| Crystal | Case | Functional | Remark | Oxygen K-edge XAS onset (0.25 Mb cross-section threshold) [eV] | Normalized first moment of the O K-edge XAS spectrum over 528–548 eV [eV] | E_peak (O K-edge XAS, peak 1 of 3) [eV] | Energy position of oxygen K-edge XANES peak 2 of 3 [eV] | hν at O K-edge XAS peak 3 of 3 [eV] |
|---|---|---|---|---|---|---|---|---|
| amorphous GaZnO_x (Ga/Zn = 2/1) | O atom (neighbours Ga at 1.83 Å (which has 5 O), Ga at 1.85 Å (4 O), Zn at 1.99 Å (4 O)), quenched sample no. 4, free of defects, convolved with a 1 eV broadening function, energies calibrated on the observed peak of ZnO | r²SCAN with half a core hole | such values missed their lab check; a learned potential made the glass | 532.34 | 539.55 | 534.3 | 539.3 | 545.0 |